Simulation summary

PbSiC2 in P3m1, No. 156 by r2SCAN0 → r²SCAN0 energy gap Eg 2.27 eV